{"formula": "reconstructed m-HfO2(001) (initially bare) with 2.8 per nm² of O→2 F substitutions", "case": "recoil ejection of HfF3 from the surface, kick along the outward normal to the group HfF3 as a whole with ligands that it shared with its neighbours, which has 4 Hf-O and 3 F-Hf bonds to the surface and whose Hf lies 1.60 Å below the highest atom, 1.06 nm² cell at 0 K, one trajectory after a recoil of 30.52 eV", "xc": "r²SCAN molecular dynamics", "ΔE_pot at 227.13 fs [eV]": 20.37, "ΔE_pot at 260.18 fs [eV]": 21.74}